Formula & Space group & Case & Theory & Remark & Result & measured \\
\hline
In$_2$GaAlN$_4$ & Cm, no. 8 & uniaxially strained by +2.25% along [100] & PET-OMAD-S (machine-learned potential) & - & volume 13.2 Å³/atom & - \\
SiGe & P3m1 & +0.8% biaxial strain in the (0001) plane & PBEsol0 & - & theoretical band gap 1.55 eV & Si0.5Ge0.5 (alloy, amorphous): optical gap 1.43 eV (film, hydrogenated a-Si,Ge:H, about 50 at.% Ge, magnetron sputtered, Tauc plot) \\
InGaNAs & Cm, no. 8 & - & PBEsol+D3(BJ) & - & density of states within about 0.4 eV of the Fermi level 0.131 states/eV per atom & - \\
PbSeO$_3$ (lead(II) selenite) & - & two-dimensional crystal & WC & - & mean electron effective mass 1.05 m_e & - \\
AlPb$_2$NbO$_6$ & Pmm2, no. 25 & at the lattice parameters of ScPb$_2$NbO$_6$ & mBJ & doubtful & hole mass (harmonic mean over directions) 0.833 m_e & - \\
HgZn$_2$SeTe$_2$ & P3m1, no. 156 & biaxially strained by +4.5% in the (10$\bar{1}$0) plane & Stillinger-Weber (force field) & without LO-TO splitting & highest zone-center phonon frequency 281 cm-1 & - \\
AlB5P6 & Amm2 & - & PBE+D3 & - & volume 17.3 Å³/atom & - \\
Pb$_2$TiSnO$_6$ & P4/mmm, no. 123 & at 10 GPa & MACE-MPA-0 (machine-learned potential) & - & volume 12.5 Å³/atom & - \\
CoP4 & Immm & at 12 GPa & GGA-PBEsol & - & lattice constant a 3.085 Å; lattice constant b 4.641 Å; lattice constant c 8.779 Å; density 4.830 g/cm³; mean distance to the nearest neighbour 2.284 Å; shortest distance from Co to its first shell of neighbours 2.284 Å & - \\
ScInAl$_2$O$_6$ & P$\bar{3}$m1, no. 164 & - & GGA-PBEsol & - & mean electron effective mass 0.43 m_e & - \\
WMo2C3 & P-6m2 & - & r²SCAN & - & bulk modulus 377 GPa & - \\
CoCuSi$_2$ & Pmc2$_1$, no. 26 & biaxially strained by -1% in the (001) plane & GGA-PBE & - & theoretical band gap 0.00 eV & - \\